First-principles data

At the HSE06 level, the Y<sub>Hf</sub>–Zr<sub>Hf</sub> complex in monoclinic HfO<sub>2</sub> (charge 0, spin 1/2, about C1 symmetry, nucleus: O with 1 Zr at 1.99 Å, 1 Hf at 2.10 Å and 1 Y at 2.16 Å, 2.9 Å from the atom with the most spin) shows a principal ¹⁷O hyperfine value (smallest in size) of -0.39 MHz, a principal ¹⁷O hyperfine value (middle in size) of -0.65 MHz, a principal ¹⁷O hyperfine value (largest in size) of -13.2 MHz and a core-polarization part of the isotropic ¹⁷O hyperfine coupling of 3.42 MHz.
At the HSE06 level, the Zr<sub>Al</sub>–H<sub>i</sub> complex in α-Al<sub>2</sub>O<sub>3</sub> (space group R-3c, rhombohedral) (charge -1, spin 1/2, about C1 symmetry, nucleus: O with 4 Al at 1.85 to 1.99 Å, 3.21 Å from the atom with the most spin) shows a principal ¹⁷O hyperfine value (smallest in size) of -6.18 MHz, a principal ¹⁷O hyperfine value (middle in size) of -6.25 MHz, a principal ¹⁷O hyperfine value (largest in size) of -8.97 MHz and a core-polarization part of the isotropic ¹⁷O hyperfine coupling of 0.37 MHz.